DFT results

Calculations on an O atom (bonded to 1 In and 3 Zn; 2.76 Å from the defect) at interstitial H (charge +1; as a hydroxyl; nearest metals Zn at 2.4 Å, Zn at 2.5 Å, Zn at 2.6 Å, In at 2.7 Å and Zn at 2.9 Å) in InGaZnO4 with an amorphous structure with r²SCAN (remark: such values missed their lab check; a learned potential made the glass; includes a lasting rearrangement of the glass) yield a quadrupole coupling C_Q of ¹⁷O of 2.22 MHz and a field-gradient asymmetry η of 0.20.